With PBE+D3(BJ), we obtain for CuSr₂O₂Br₂ (I4/mmm, tetragonal) (+1.2% biaxial strain in the (100) plane) an average DOS within approximately ±0.2 eV of the Fermi level of 0.133 states/eV per atom, an E_strain of 1.124 meV per atom and an avg. in-plane stress (+ = tension) of 0.923 GPa.
Calculations on Sn3Pb3Si2 (P3m1) with PBEsol+SOC yield an average DOS within approximately ±0.2 eV of the Fermi level of 0.237 states/eV per atom.
With PBEsol, we obtain for Y2PdInSn4 (P4/mmm) an average DOS within approximately ±0.2 eV of the Fermi level of 0.481 states/eV per atom.
With PBE, we obtain for La2NiSi6 (Amm2) (on the lattice of La2PtSi6) an average DOS within approximately ±0.2 eV of the Fermi level of 0.368 states/eV per atom.
With LDA, we obtain for GdIr3 (Pm-3m) an average DOS within approximately ±0.2 eV of the Fermi level of 1.013 states/eV per atom, an average v_F of 4.467 10⁵ m/s, an electron spin polarization in an energy window around E_F of 7.31 % and a maximum spin magnetic moment on a single atom of 7.062 μ_B.
Calculations on CdSn₂P₂ (P4mm, tetragonal) (at 10 GPa) with PBE yield an average DOS within approximately ±0.2 eV of the Fermi level of 0.410 states/eV per atom.
Calculations on orthorhombic CuSrO₂ (-1.5% biaxial strain in the (001) plane) with PBEsol yield an average DOS within approximately ±0.2 eV of the Fermi level of 0.174 states/eV per atom.
With LDA, we obtain for TaCrN2 (P4/mmm) an average DOS within approximately ±0.2 eV of the Fermi level of 0.431 states/eV per atom, an average v_F of 6.361 10⁵ m/s, an electron spin polarization in an energy window around E_F of -6.72 % and a maximum spin magnetic moment on a single atom of 2.082 μ_B.
With revPBE, we obtain for LiMg (Pm3̄m, cubic) (on the lattice of MgAg) an average DOS within approximately ±0.2 eV of the Fermi level of 0.406 states/eV per atom and an average v_F of 9.271 10⁵ m/s.
With r²SCAN, we obtain for CdCo₃N (Pm3̄m, cubic) an average DOS within approximately ±0.2 eV of the Fermi level of 0.548 states/eV per atom, an electron spin polarization in an energy window around E_F of -53.18 % and a maximum spin magnetic moment on a single atom of 1.296 μ_B.
Calculations on MoWO₅ (Amm2, orthorhombic) with PBE yield an average DOS within approximately ±0.2 eV of the Fermi level of 0.304 states/eV per atom.
With r²SCAN, we obtain for NiPtSi₂ (P4mm, tetragonal) an average DOS within approximately ±0.2 eV of the Fermi level of 0.231 states/eV per atom and an average v_F of 6.060 10⁵ m/s.